formula; symmetry; method; result
SnMn2MgO6; R3; r2SCAN+U shifted to the HSE06 gap; "refractive index at 589 nm (E ⊥ c) 3.28; index of refraction for c-polarized light (589 nm) 3.97"
PuRbCsCl4; I4mm; r2SCAN+rVV10; "shortest Pu–Cl distance 2.76 angstrom; shortest Rb–Cl distance 3.24 angstrom; shortest Cs–Cl distance 3.30 angstrom"
Zr2Ta3Ge4; P21/c; r2SCAN; "shortest Ge–Ge distance 2.57 angstrom; shortest Ta–Ge distance 2.58 angstrom; shortest Zr–Ge distance 2.77 angstrom"
Al2Pt5Pd5; C2/m; r2SCAN; heat of formation -0.5 eV/atom
MoAlSi; P3212; r2SCAN; "shortest Al–Si distance 2.57 angstrom; shortest Mo–Si distance 2.58 angstrom"
Cs(NH3)OH; C2/m; r2SCAN+rVV10; cell volume per atom 12 A^3/atom
Zn5Au6Sc; Cmmm; r2SCAN; "occupation n_3d per Sc atom 2.1; centroid of the occupied Sc 3d PDOS (E_F = 0) -2.84 eV; occupation n_5d per Au atom 9.7; centroid of the occupied Au 5d PDOS (E_F = 0) -5.16 eV; occupation n_3d per Zn atom 10; centroid of the occupied Zn 3d PDOS (E_F = 0) -7.89 eV"
Ga4MgS7; Pmn2_1; r2SCAN shifted to the HSE06 gap; "long-wavelength refractive index 2.23; high-frequency dielectric constant 4.97; refractive index at 589 nm 2.33; birefringence in the long-wavelength limit 0.087; birefringence at 589 nm 0.105; reciprocal dispersive power 18"
InMg5; Cmmm; r2SCAN; "imaginary dielectric function ε_2 (interband only) at 0.5 eV 86; imaginary dielectric function ε_2 (interband only) at 0.75 eV 78; imaginary dielectric function ε_2 (interband only) at 1 eV 56; imaginary dielectric function ε_2 (interband only) at 1.25 eV 46; imaginary dielectric function ε_2 (interband only) at 1.5 eV 32; imaginary dielectric function ε_2 (interband only) at 2 eV 12"
AlMn5Ti4; P4/mmm; r2SCAN; "occupation n_3d per Ti atom 3.0; centroid of the occupied Ti 3d PDOS (E_F = 0) -1.74 eV; occupation n_3d per Mn atom 5.9; centroid of the occupied Mn 3d PDOS (E_F = 0) -2.09 eV; occupation n_3p per Al atom 2.6; centroid of the occupied Al 3p PDOS (E_F = 0) -3.56 eV"
Rb2CoPu3O12; R-3m; r2SCAN; "shortest Co–O distance 1.87 angstrom; shortest Pu–O distance 1.91 angstrom; shortest Rb–O distance 3.21 angstrom"
AuPt2Ba; R-3m; r2SCAN; "lightness (L*) 75; CIE 1976 a* coordinate 5; CIELAB yellow-blue coordinate b* 7; chroma in the CIE L*a*b* colour space 9"
Fe3Mn; Fm-3m; r2SCAN; electronic density of states at the Fermi level N(E_F) 0.85 per eV per atom
HfPdGa; P63/mmc; r2SCAN; net spin moment 0.0 μB per atom
CuGe2SiP4; I-42m; r2SCAN; "mean Bader effective charge Q_B of Cu 0.28 e; mean Bader effective charge Q_B of Ge 0.67 e; mean Bader effective charge Q_B of Si 2.07 e; mean Bader effective charge Q_B of P -0.92 e"
Mg13Ir; C2/m; r2SCAN; "occupation n_5d per Ir atom 8.7; centroid of the occupied Ir 5d PDOS (E_F = 0) -2.55 eV"